Computed values

- rhodium cobalt antimonide (Rh2CoSb) (space group I4/mmm, tetragonal), (100) face, thickness t = 7.9 Å: SCAN+rVV10 work function φ 4.62 eV
- BaSr4Ca8 (space group C2/m), (110) surface, 5.2 Å film: HSE12 work function φ 2.59 eV
- BiSb2GaSe6, point defect Zn_{Ga} in a sheet, 1 in every 4 substituted: DFT-HSE06 (remark: doubtful) work function φ 5.80 eV
- ScPd6Ga2 intermetallic (space group C2/m, monoclinic), (110) face, thickness t = 7.7 Å: DFT-PBEsol work function φ 4.67 eV
- NbIr4Al5 intermetallic (space group P4/mmm, tetragonal), (110) face, thickness t = 6.3 Å: optB88-vdW work function φ 5.09 eV
- scandium zirconium phosphide (ScZr2P) (space group Cmcm, orthorhombic), (001) face, thickness t = 12.5 Å: r2SCAN+SOC work function φ 3.28 eV
- yttrium copper silicide (YCuSi) (space group P63/mmc, hexagonal), (11-20) face, thickness t = 8.2 Å: DFT (LDA) work function φ 3.98 eV
- YMnSiN, (100) surface slab, ~7 Å thick, indexed on the ordered crystal's axes, outermost Mn replaced by Fe: DFT-HSE06 (remark: doubtful) work function φ 3.61 eV